First-principles data

DFT-r2SCAN gives a dilute Sr solute in Cu2Sb-type MnAlGe (P4/nmm) (remark: it replaces Al) a solution energy at the solubility limit of 3.30 eV and a solute-induced volume change of 26.0 Å³ per solute atom.

DFT-r2SCAN gives dilute O_C in trigonal V6C5 a solution energy at the solubility limit of 1.02 eV and a solute-induced volume change of -0.3 Å³ per solute atom.

DFT-r2SCAN predicts that Si as a dilute alloying solute in YNi12B6 (yttrium nickel boride) (R-3m) (remark: it replaces B) has a solution energy at the solubility limit of 0.73 eV and a solute-induced volume change of 7.2 Å³ per solute atom.

DFT-r2SCAN predicts that S as a dilute alloying solute in LaFe9Si4 (lanthanum iron silicide) (I4/mcm) (remark: it replaces Si) has a solution energy at the solubility limit of 3.35 eV and a solute-induced volume change of 2.7 Å³ per solute atom.

r2SCAN+rVV10 predicts that Al as a dilute alloying solute in PtTe (platinum telluride) (R-3m) (remark: it replaces Te) has a solution energy at the solubility limit of 1.94 eV and a solute-induced volume change of 0.1 Å³ per solute atom.

DFT-r2SCAN predicts that W as a dilute alloying solute in Y3Rh2Si3 (yttrium rhodium silicide) (Cmcm) (remark: it replaces Rh) has a solution energy at the solubility limit of 0.79 eV and a solute-induced volume change of 4.8 Å³ per solute atom.

DFT-r2SCAN predicts that Sn as a dilute alloying solute in Cr3Si-type triniobium aluminide (remark: it replaces Al) has a solution energy at the solubility limit of -0.17 eV and a solute-induced volume change of 5.4 Å³ per solute atom.

DFT-r2SCAN gives a dilute Sn solute in TaW7 (Im-3m) (remark: it replaces W) a solution energy at the solubility limit of 1.82 eV and a solute-induced volume change of 3.8 Å³ per solute atom.

DFT-r2SCAN predicts that In as a dilute alloying solute in L10 CoPt (P4/mmm) (remark: it replaces Co) has a solution energy at the solubility limit of 0.68 eV and a solute-induced volume change of 9.4 Å³ per solute atom.

DFT-r2SCAN gives a dilute As solute in Zr5Si4 (P41212) (remark: it replaces Si) a solution energy at the solubility limit of 0.17 eV and a solute-induced volume change of 0.6 Å³ per solute atom.

r2SCAN+rVV10 predicts that Y as a dilute alloying solute in praseodymium arsenide (PrAs) (Fm-3m) (remark: it replaces Pr) has a solution energy at the solubility limit of 0.13 eV, a solute-induced volume change of -6.7 Å³ per solute atom and a vacancy–solute binding energy at the most strongly binding neighbor site of 0.01 eV.

DFT-r2SCAN predicts that Ta as a dilute alloying solute in MgAg2In intermetallic (Fm-3m) (remark: it replaces Ag) has a solution energy at the solubility limit of 1.63 eV and a solute-induced volume change of 3.6 Å³ per solute atom.

DFT-r2SCAN gives Mg as a dilute alloying solute in γ1-Cu9Ga4 (remark: it replaces Ga) a solution energy at the solubility limit of 0.31 eV and a solute-induced volume change of 2.8 Å³ per solute atom.

DFT-r2SCAN predicts that a dilute La solute in Ti2AlN (P63/mmc) (remark: it replaces Al) has a solution energy at the solubility limit of 2.36 eV and a solute-induced volume change of 10.2 Å³ per solute atom.

DFT-r2SCAN gives P as a dilute alloying solute in hexagonal tungsten mononitride (P-6m2) (remark: it replaces N) a solution energy at the solubility limit of 1.01 eV and a solute-induced volume change of 9.5 Å³ per solute atom.

DFT-r2SCAN gives Co as a dilute alloying solute in Hf2AlSi2 (hafnium aluminum silicide) (Immm) (remark: it replaces Al) a solution energy at the solubility limit of 0.21 eV and a solute-induced volume change of -6.2 Å³ per solute atom.

DFT-r2SCAN predicts that Rh as a dilute alloying solute in A15 V3Ni (remark: it replaces Ni) has a solution energy at the solubility limit of 0.14 eV and a solute-induced volume change of 3.7 Å³ per solute atom.

DFT-r2SCAN predicts that dilute O_N in Cr3PdN (chromium palladium nitride) (P-4m2) has a solution energy at the solubility limit of 0.49 eV and a solute-induced volume change of 3.0 Å³ per solute atom.

DFT-r2SCAN gives V as a dilute alloying solute in LaMnSi2 (lanthanum manganese silicide) (Cmcm) (remark: it replaces Mn) a solution energy at the solubility limit of 0.21 eV, a solute-induced volume change of 0.6 Å³ per solute atom and a solute magnetic moment of 1.9 μB.

DFT-r2SCAN gives Ga as a dilute alloying solute in C40 tantalum disilicide (remark: it replaces Si) a solution energy at the solubility limit of 0.08 eV and a solute-induced volume change of 2.7 Å³ per solute atom.

DFT-r2SCAN predicts that Ba as a dilute alloying solute in LaRhSn2 intermetallic (Cmcm) (remark: it replaces La) has a solution energy at the solubility limit of 0.19 eV and a solute-induced volume change of 7.4 Å³ per solute atom.

DFT-r2SCAN gives Nb as a dilute alloying solute in Co2FeAl intermetallic (Fm-3m) (remark: it replaces Fe) a solution energy at the solubility limit of 0.52 eV, a solute-induced volume change of 8.0 Å³ per solute atom and a solute magnetic moment of -0.3 μB.

DFT-r2SCAN gives Y as a dilute alloying solute in Hf5Al3N (hafnium aluminum nitride) (P6_3/mcm) (remark: it replaces Hf) a solution energy at the solubility limit of 0.66 eV and a solute-induced volume change of 8.6 Å³ per solute atom.

DFT-r2SCAN gives Si as a dilute alloying solute in Ti2GaC MAX phase (P6_3/mmc) (remark: it replaces Ga) a solution energy at the solubility limit of 0.23 eV and a solute-induced volume change of -3.1 Å³ per solute atom.